First-principles data

Q: What does DFT (PBEsol) give for a neutral Mn vacancy (site 4 of 5) in Mn14FeCo in P4/mmm (32-atom cell) (remark: doubtful)?
A: The density of electronic states g(E) within roughly 0.4 eV on either side of the Fermi level is 1.361 states/eV per atom, the spin polarisation of the electronic states near the Fermi level is 8.21 %, the total spin magnetic moment of the cell is 1.628 μB and the largest on-site spin moment is 1.405 μB.

Task: estimate the DFT (PBEsol) result for Ni3Se4Te2 in #12.
Answer: heat of formation -0.30 eV per atom

Task: estimate the DFT (PBEsol) result for Bi2Hf3In2Zr5 in #44.
Answer: density of electronic states g(E) within roughly 0.4 eV on either side of the Fermi level 0.839 states/eV per atom and mixing energy relative to Hf4InBi and Zr4InBi in the Cmmm structure 1.108 meV/atom

Q: What does r2SCAN meta-GGA give for CrNiP2Sr in #119?
A: The lowest q = 0 optical phonon frequency ν_opt (minus sign if imaginary) is 106.5 cm-1.

Task: estimate the optPBE-vdW result for Ni_Al in Al2ScSi in #123 (site fraction 1/16) (remark: doubtful: the result may owe much to the strain of another method's geometry).
Answer: density of electronic states g(E) within roughly 0.4 eV on either side of the Fermi level 0.433 states/eV per atom

Task: estimate the DFT (PBEsol) result for Au2Zn3(0001) in #164 (film thickness 10.6 Å) (remark: doubtful).
Answer: density of electronic states g(E) within roughly 0.2 eV on either side of the Fermi level 0.308 states/eV per atom

Q: What does HSE06 hybrid DFT give for Ag2CdSSe3Si(010) in #8 (film thickness 4.1 Å)?
A: The average nearest-neighbour interatomic distance is 2.349 Å, the slab thickness d between the centres of the outermost atoms is 3.726 Å and the minimum nearest-neighbour distance is 2.158 Å.

Task: estimate the HSE06 hybrid DFT result for F6Hg2TlW(010) in #71 (film thickness 7.8 Å).
Answer: theoretical band-gap energy 0.00 eV

Q: What does PET-OMAD-S (machine-learned potential) give for neutral C_i in B2BaIr2 in #139 (25-site supercell, all Δμ = 0 relative to the elemental phases)?
A: The defect formation enthalpy ΔHf is 0.47 eV.

Q: What does DFT (PBEsol) give for neutral V_Sb in PSb3Te4Y8 in #166 (simulation box of 32 atoms)?
A: The density of electronic states g(E) within roughly 0.4 eV on either side of the Fermi level is 0.443 states/eV per atom.

Task: estimate the r²SCAN-L result for MoPdV in #129.
Answer: volume per atom 14.8 Å³ per atom

Q: What does MS1 give for the (100) surface of VRh8 in I4/mmm (8.0 Å film) (remark: doubtful: it includes the strain energy of another functional's geometry)?
A: The surface energy per unit area is 2.72 J/m^2.